First-principles data

- CaOCl [C2/m], freestanding sheet, thickness of 3 layers: HISS calculated energy gap 6.26 eV
- CaMn4Ge6 [I-42m]: hybrid DFT (HSE06) calculated energy gap 0.00 eV
- SrAuBi(11-20) [P6_3mc], 7.2 Å thick: hybrid DFT (HSE06) calculated energy gap 0.20 eV
- RbKZn2P2(11-20) [P-3m1], 8.1 Å thick: HSE12 calculated energy gap 2.28 eV
- SrY2F8 [C2]: DFT-LDA calculated energy gap 6.40 eV
- Sc4CBi2 [I4/mmm]: HISS+SOC calculated energy gap 0.00 eV
- Sc4GaGeC2(11-20) [P-6m2], 6.5 Å thick: HISS calculated energy gap 0.00 eV
- Ti6InGaSe [F-43m]: revPBE0 calculated energy gap 0.26 eV
- BaFeRhP2 [I-4m2]: DFT (PBEsol) calculated energy gap 0.00 eV
- Cu2GeS2Se [Imm2]: HISS (remark: doubtful) calculated energy gap 1.10 eV
- ordered InP0.5Sb0.5(010) [Cm], 6.6 Å thick: hybrid DFT (HSE06) calculated energy gap 0.92 eV
- tricopper silicide(0001) [P6_3/mmc], 4.1 Å thick: DFT (PBEsol) calculated energy gap 0.00 eV
- MgHgZn2SeS3 [Cm]: hybrid DFT (HSE06) calculated energy gap 2.32 eV
- beta-quartz germanium(IV) oxide [P6_222]: revTPSS calculated energy gap 3.53 eV [lab value: GeO2 (rutile, P42/mnm): band gap = 4.6 eV]
- Y6Al2N(111) [Fm-3m], 5.5 Å thick: DFT (r2SCAN) calculated energy gap 0.00 eV
- Mg2AuSn(110) [P4/mmm], 13.8 Å thick: r2SCAN+rVV10 calculated energy gap 0.00 eV
- cesium tetrafluoroantimonate(100) [C2], 11.3 Å thick: HSE03 calculated energy gap 5.45 eV
- V3WRu2(010) [Cmmm], 6.4 Å thick: HSEsol calculated energy gap 0.00 eV
- FrYO2(11-20) [P6_3/mmc], 8.9 Å thick: DFT (PBEsol) calculated energy gap 1.60 eV
- LaS2 [Pnma]: HISS calculated energy gap 1.62 eV
- Sc3Ru2Al(101) [P4/mmm], 12.3 Å thick: hybrid DFT (HSE06) calculated energy gap 0.00 eV
- PtCu2Al [F-43m]: hybrid DFT (HSE06) calculated energy gap 0.00 eV
- Ca3TaN3 [Cmcm], (001) surface, 7.6 Å film: HISS calculated energy gap 0.46 eV
- Y5Cu4Ga(110) [P4/mmm], 9.7 Å thick: HSE12s calculated energy gap 0.00 eV